DFT results

Q: What does r2SCAN give for trigonal Hf₆Be₂₄Pb₅SrO₄₂ (P31m)?
A: The computed band gap is 4.55 eV.

Task: estimate the HSE06 result for trigonal FeBi₃Sr₂O₁₂ (P3̄1m).
Answer: computed band gap 2.67 eV

Task: estimate the HSE06 result for KLi2Sb (Fm-3m).
Answer: computed band gap 2.03 eV

Task: estimate the r2SCAN result for orthorhombic BiK₃Se₄ (Pnma).
Answer: computed band gap 0.60 eV

Task: estimate the HSE06 result for triclinic AlGaLuGdO₆ (P1̄).
Answer: computed band gap 6.71 eV

Q: What does HSE06 give for LaSCl (R-3m)?
A: The computed band gap is 4.16 eV.

Task: estimate the HSE06 result for tetragonal BiYOS₂ (P4/nmm).
Answer: computed band gap 1.14 eV

Task: estimate the r2SCAN result for hexagonal RuZrB (P6̄2m).
Answer: computed band gap 0.00 eV

Task: estimate the HSE06 result for LuSb3O9 (P21/m).
Answer: computed band gap 3.33 eV

Task: estimate the HSE06 with spin-orbit coupling result for tetragonal CdTl₂GeS₄ (I4̄2m).
Answer: computed band gap 1.35 eV

Task: estimate the HSE06 result for rhombohedral BiO (R3̄m).
Answer: computed band gap 0.07 eV

Task: estimate the HSE06 result for rhombohedral GdSi₆₂P (R3m).
Answer: computed band gap 0.85 eV

Task: estimate the r2SCAN+rVV10 result for cubic W₄HfTe₈ (F4̄3m).
Answer: computed band gap 0.99 eV

Task: estimate the r2SCAN result for tetragonal Mg₁₄ScY (P4/mmm).
Answer: computed band gap 0.00 eV

Q: What does r2SCAN+rVV10 give for 2H-NbLiSe₂ (P6₃/mmc)?
A: The computed band gap is 0.73 eV.

Q: What does HSE06 give for NbCuAu7In (Cm)?
A: The computed band gap is 0.00 eV.

Task: estimate the r2SCAN result for orthorhombic SnPd₅ (Cmmm).
Answer: computed band gap 0.00 eV

Q: What does DD-RSH-CAM with spin-orbit coupling give for Tl3HgCdTa3O14 (C2/c)?
A: The computed band gap is 2.35 eV.

Task: estimate the r2SCAN result for WCo5 (P63/mmc).
Answer: computed band gap 0.00 eV

Task: estimate the r2SCAN+rVV10 result for rhombohedral Bi₆Y₇Pb₂CaTe₂₄ (R3m).
Answer: computed band gap 0.00 eV

Task: estimate the r2SCAN result for monoclinic In₂Au₅AgPd₁₀Ti₂ (C2/m).
Answer: computed band gap 0.00 eV

Q: What does HSE06 give for Cs2PtTe2S (C2/m)?
A: The computed band gap is 1.18 eV.

Task: estimate the HSE06 result for triclinic MoBi₂₂YAs₈Se₂₄ (P1).
Answer: computed band gap 0.78 eV

Q: What does r2SCAN give for orthorhombic ZnGe₂S₃ (Amm2)?
A: The computed band gap is 1.89 eV.